Calculated properties

Q: What does HSE06 give for TlSbC$_2$O$_6$ (space group C2/c)?
A: The theoretical direct gap E$_g$^dir is 4.48 eV, the theoretical SOC-corrected band gap is 4.22 eV and the theoretical direct gap E$_g$,dir with spin-orbit coupling included is 4.29 eV.

Q: What does r2SCAN give for CuNa$_2$CsO$_2$ (space group Pnnm)?
A: The electric field gradient V$_{zz}$ at Cs is -10.8 ×10²¹ V/m², the Cs quadrupolar asymmetry parameter η$_Q$ is 0.75, the Cs NQCC (absolute value) is 0.894 MHz, the highest NQR transition frequency for Cs is 0.180 MHz, the electric field gradient V$_{zz}$ at Na is 3.03 ×10²¹ V/m² and the Na quadrupolar asymmetry parameter η$_Q$ is 0.25.

Task: estimate the r2SCAN result for Mn2Pd5Zn (space group Pbam).
Answer: magnetization 0.90 T and P(E$_F$) -8 %

Q: What does r²SCAN+U give for Np$_2$AcCs$_3$O$_9$ (space group P-3m1)?
A: The formation energy per atom is -2.85 eV per atom.